Computed values

| formula | symmetry | method | atomic volume [Å³ per atom] |
|---|---|---|---|
| In2Al3P5 | R3m | MACE-MPA-0 (machine-learned potential) | 22.9 |